Computed values

According to r2SCAN+rVV10, a sheet of WSe2 (+0.5% biaxial strain in its plane) has a hole effective mass (harmonic mean over directions) of 0.410 m_e, a ΔE vs. the undeformed cell of 0.724 meV per atom and an average in-plane stress σ_2D (+ tensile, − compressive) of 0.774 N/m.

At the PBE level, InGa2P3 (Cmc21) (-1% uniaxial strain along [100]) shows a hole effective mass (harmonic mean over directions) of 0.214 m_e, a ΔE vs. the undeformed cell of 0.816 meV per atom and a uniaxial stress (tension positive) of -1.150 GPa.

According to PBEsol, gallium aluminum sulfide (GaAlS₃) (Cc) (+1.5% biaxial strain in the (001) plane) has a hole effective mass (harmonic mean over directions) of 1.300 m_e, a ΔE vs. the undeformed cell of 1.590 meV per atom and a half-trace of the in-plane stress tensor (compression negative) of 0.872 GPa.

At the LDA level, Au₃TaS₂Te₂ (Cmm2) shows a hole effective mass (harmonic mean over directions) of 0.291 m_e, an arithmetic mean of the Voigt and Reuss shear moduli of 21.00 GPa, a Young's modulus (Voigt–Reuss–Hill average) of 54.00 GPa, a Poisson's ratio (Hill) of 0.285 and a longitudinal sound velocity v_l (polycrystalline) of 2.856 km s⁻¹.

According to PBE, sodium lithium iridium oxide (NaLiIr₂O₄) (P2/m) (-2.4% biaxial strain in the (010) plane) (remark: doubtful) has a hole effective mass (harmonic mean over directions) of 2.629 m_e.

According to PBE, Hf₂SiN₄ (I4̄2d) (+1.2% biaxial strain in the (001) plane) has a hole effective mass (harmonic mean over directions) of 0.951 m_e, a ΔE vs. the undeformed cell of 3.845 meV per atom and a half-trace of the in-plane stress tensor (compression negative) of 4.243 GPa.

At the vdW-DF-C09 level, In3AlP2As2 (Cm) (-2% biaxial strain in the (001) plane) shows a hole effective mass (harmonic mean over directions) of 0.131 m_e.

According to r2SCAN+rVV10, Al2NP (P-6m2) has a hole effective mass (harmonic mean over directions) of 1.310 m_e.

According to PBE, sodium silver scandium sulfide (NaAgSc₂S₄) (C2/m) (at 1 GPa) has a hole effective mass (harmonic mean over directions) of 0.510 m_e.

At the PBEsol level, cesium platinum selenide (CsPt₂Se₃) (R3̄m) shows a hole effective mass (harmonic mean over directions) of 1.053 m_e.

At the PBE level, potassium scandium silver telluride (KSc₂AgTe₄) (P2/m) shows a hole effective mass (harmonic mean over directions) of 0.245 m_e.

According to PBEsol, SrAl₂B₂O₇ (R32) (remark: doubtful) has a hole effective mass (harmonic mean over directions) of 4.689 m_e.

According to PBEsol, AlTaO₄ (aluminum orthotantalate) (Cmc2₁) (at 5 GPa) (remark: doubtful) has a hole effective mass (harmonic mean over directions) of 1.167 m_e.

At the PBE level, ordered CdS₀.₅Se₀.₅ (R3m) (+1.5% biaxial strain in the (0001) plane) shows a hole effective mass (harmonic mean over directions) of 0.231 m_e, a ΔE vs. the undeformed cell of 2.846 meV per atom and a half-trace of the in-plane stress tensor (compression negative) of 1.239 GPa.

At the PBEsol level, yttrium zinc gallium oxide (YZnGaO₄) (R3m) (+1.6% biaxial strain in the (10-10) plane, other dimensions held) (remark: doubtful) shows a hole effective mass (harmonic mean over directions) of 1.645 m_e.

According to r2SCAN, Pb2SiSe4 (P21/c) (-0.75% biaxial strain in the (001) plane) has a hole effective mass (harmonic mean over directions) of 0.450 m_e.

According to LDA, MnPSe₃ (manganese selenophosphate) (R3̄) (+1.5% shear strain between [11-20] and [1-100]) (remark: doubtful) has a hole effective mass (harmonic mean over directions) of 1.202 m_e.

At the RPBE+D3(BJ) level, AsSb₃STe₅ (R3m) shows a hole effective mass (harmonic mean over directions) of 0.137 m_e.

According to PW91, lithium cobalt tantalum oxide (Li₂Co₃TaO₈) (R3̄m) has a hole effective mass (harmonic mean over directions) of 2.720 m_e.

At the GLLB-SC level, a 2D sheet of ordered GeSe₀.₅Te₀.₅ (+3% biaxial strain in its plane) shows a hole effective mass (harmonic mean over directions) of 0.360 m_e.

At the LDA level, ordered W₀.₅Mo₀.₅O₂ (Cm) (at 1 GPa) shows a hole effective mass (harmonic mean over directions) of 0.444 m_e.

At the r2SCAN level, lead mercury sulfide (Pb₅HgS₆) (P6̄m2) shows a hole effective mass (harmonic mean over directions) of 0.272 m_e.

At the r2SCAN level, lithium tantalum niobium oxide (Li₂TaNbO₆) (Fm3̄m) (remark: doubtful) shows a hole effective mass (harmonic mean over directions) of 1.608 m_e.

At the LDA level, CdZn4Se5 (I-4m2) (+1.2% biaxial strain in the (001) plane) shows a hole effective mass (harmonic mean over directions) of 0.192 m_e, a ΔE vs. the undeformed cell of 1.527 meV per atom and a half-trace of the in-plane stress tensor (compression negative) of 0.880 GPa.

At the PBE level, indium aluminum oxide (InAlO₃) (R3̄c) shows a hole effective mass (harmonic mean over directions) of 1.836 m_e, an arithmetic mean of the Voigt and Reuss shear moduli of 71.92 GPa, a Young's modulus (Voigt–Reuss–Hill average) of 190.5 GPa, an elastic constant C11 of 310.7 GPa and an elastic constant C12 of 209.0 GPa.

According to PBE, ZrSiO₄ (zirconium(IV) silicate) (F4̄3m) (remark: doubtful) has a hole effective mass (harmonic mean over directions) of 2.126 m_e.

At the LDA+U level, anatase titanium(IV) oxide (-0.8% biaxial strain in the (100) plane) shows a hole effective mass (harmonic mean over directions) of 1.436 m_e. In the lab, unstrained TiO2 (anatase, I41/amd) shows a hole mass of 0.8 m_e (298 K).

At the PBE level, calcium aluminum hafnium oxide (CaAl₂HfO₆) (Imm2) shows a hole effective mass (harmonic mean over directions) of 1.186 m_e.

According to LDA, magnesium cadmium zinc oxide (Mg₂Cd₃Zn₃O₈) (P3m1) (+1.2% uniaxial strain along [0001]) has a hole effective mass (harmonic mean over directions) of 0.657 m_e, a ΔE vs. the undeformed cell of 0.651 meV per atom and a uniaxial stress (tension positive) of 1.363 GPa.

At the LDA level, indium gallium aluminum phosphide (In₂GaAlP₄) (R3m) (on the lattice of In2GaAlAs4) shows a hole effective mass (harmonic mean over directions) of 0.112 m_e.

At the PBE+SOC level, a sheet of InS (-1.5% uniaxial strain in its plane, at right angles to a shortest lattice vector) (remark: doubtful) shows a hole effective mass (harmonic mean over directions) of 3.791 m_e.

At the PBEsol level, scandium indium aluminum nitride (ScInAlN₃) (P3m1) (+1.5% uniaxial strain along [11-20], other dimensions held) shows a hole effective mass (harmonic mean over directions) of 0.751 m_e, a ΔE vs. the undeformed cell of 2.960 meV per atom and a uniaxial stress (tension positive) of 5.774 GPa.